{"formula": "Ga2TeS2", "sg": "I4_1md", "case": "gap: G0W0", "xc": "G0W0@r2SCAN", "calculated minimum direct G0W0 band gap without excitonic effects [eV]": 3.65}